Simulation summary

Formula  Space group  System  measured  Functional  Remark  Result
tetragonal CdO (001) surface  #136  d_slab = 5.4 Å  -  r2SCAN meta-GGA  -  ionization potential (IP) 5.58 eV
wurtzite AlN  P63mc  -  band gap 6.3 eV (2H wurtzite, direct)  PBE0@PBE  -  calculated bandgap energy 6.18 eV
cubic Ca3Ag  #221  -  -  PW91  doubtful: the cell and its end members may not have kept one structure  mixing energy relative to Ca and Ag in the Fm-3m structure -63.48 meV/atom
MnP-type PtGe (001) surface  #62  d_slab = 6.1 Å  -  GGA-PBEsol  -  N(E) within ~0.2 eV of EF 0.430 states/eV per atom
SnGeSSe  Pmc21  sheet, 1 layer  -  rev-vdW-DF2  doubtful  cleavage energy 0.52 J/m²
cubic Laves phase HfZn2  -  neutral Zn monovacancy, 24-atom host supercell, Zn-rich regime  -  r2SCAN meta-GGA  -  defect formation energy 1.91 eV
trigonal Cu2GaScO4  #164  neutral Ga monovacancy, supercell size: 32 atoms  -  GGA-PBEsol  -  mean radial shift ⟨Δr⟩ of the defect's first neighbours (negative if inward) 0.184 Å; largest displacement magnitude among host-lattice atoms 0.220 Å
monoclinic ordered Sc0.25Ga0.25Al0.5N  #6  Mg replacing Sc, 1-in-4 substitution, +3% biaxial epitaxial strain on (010), i.e. {11-20} referred to the hexagonal parent cell  -  revPBE  -  calculated largest eigenvalue gap in the neighborhood of the Fermi level 2.677 eV; calculated energy gap between occupied and unoccupied states 0.051 eV